DFT results

polar orthorhombic HfO₂ (space group Pca2_1) with 3.12% of the cations replaced by Mg and 3.12% by W, zero stress, single Hf₃₀MgWO₆₄ SQS, homogeneous polarization switching via the tetragonal phase; r2SCAN+rVV10 (remark: the tetragonal structure is no minimum here, so the path may pass by others); anion switching displacement relative to the cations (mean): 0.563 Å; effective charge per anion over the polarisation reversal path: -1.96 e
ZrCp(NMe2)3 adsorbed on hydroxylated bixbyite In2O3(111), with 3.4 bridging OH per nm², associative (non-dissociative) adsorption at 0.56 nm⁻²; HSE06-D3//r2SCAN+rVV10 (remark: not checked against measurements; a bond of the surface opens); E_ads (negative for stable adsorption): -1.76 eV
Si₀.₅Ge₀.₅(100) with all dimers as OH–Si–Ge–H, alternating in orientation along the row, Hf atom (bonded to 4 N, and to O of the surface) of intact adsorbed Hf(NMe2)4, surface coverage 0.82 nm⁻²; r2SCAN on r2SCAN+rVV10 geometries (remark: one random arrangement of the alloy; at best metastable, as a reacted form is lower); atoms-in-molecules (AIM) charge on Hf in the ground state: 2.38 e
wurtzite GaN (space group P63mc), B on Ga's site next to Mn on Ga's site, charge -1, spin 5/2, about C1 symmetry, nucleus: Ga with 4 N at 1.91 to 1.96 Å, 3.25 Å from the atom with the most spin; DD-PBE0 on HSE06 geometries; ⁶⁹Ga quadrupolar coupling constant CQ: -12.3 MHz; Voronoi atomic spin population ρ: 0.009 electrons
gallium zinc oxide (amorphous, 5 Ga per 1 Zn), Ga atom (bonded to 4 O; 3.67 Å from the defect) at an O vacancy (charge 0; the missing O was bonded to 3 Ga; nearest metals Ga at 1.6 Å, Ga at 1.7 Å, Ga at 2.3 Å, Ga at 3.2 Å and Ga at 3.3 Å); LAK on r2SCAN geometries (remark: such values missed their lab check; a learned potential made the glass; includes a lasting rearrangement of the glass); C_Q (e²qQ/h) of ⁷¹Ga: -26.8 MHz
tetragonal (P42/nmc) Hf0.75Zr0.25O2 with Ti on 6.25% of the cation sites, stress-free, one quasi-random Hf23Zr7Ti2O64 cell; HSE06 (remark: not checked against measurements; the tetragonal cell is distorted, and is tetragonal only on average; the cell is held, and may deform if free); one third of the trace of the optical dielectric tensor: 4.56
bare WC(0001), ending in W, ordered monolayer of the carboxylic acid C13H26O2 (R-COOH → RCOO* + ½ H2, R = dodecyl), 4.55 molecules/nm², 1 per cell; rev-vdW-DF2 (remark: this kind of calculation missed its lab check; a carboxylate has bent over, and binds through its carbon too); z_max(molecules) − z_max(uncoated surface), excluding H atoms: 14.0 Å
reaction ScCl3* + Si* → ScCl2* + SiCl* on Sc/Si-terminated ScSi(010) (axes c < a < b); harmonic transition-state theory on r2SCAN+rVV10//rev-vdW-DF2 (remark: the same calculation in rev-vdW-DF2 missed its lab check on barriers; a bond is so stretched that an adsorbate may be little more than its pieces; close to its periodic image, so may depend on the cell's size); log10 of the reverse rate constant in s⁻¹ at 300 °C, per site at unit coverages: 4.2